First-principles data

We ran PBE0-D3(BJ) on the gas-phase reaction AlCl2(OMe) → AlCl(OMe) + Cl and found that its d_reactant(Al-Cl), leaving ligand is 2.079 Å, its total Wiberg-Mayer bond index to the leaving ligand is 0.94, its relaxed stretching force constant of the bond being broken is 270 N/m, its Bader charge of the leaving ligand in the reactant is -0.81 e and its De (frozen fragment geometries) is 485 kJ mol⁻¹.